* Cu2GeS3 (space group Cmc21): PET-OMat-S (machine-learned potential) E$_{form}$ -0.33 eV per atom; vs observed: Cu2GeS3 (Cc): formation enthalpy -226 kJ/mol (298 K, EMF)